According to rVV10, GaAl3TeSe2S (space group Pm, #6) (remark: doubtful) has a mean electron effective mass of 0.40 electron masses.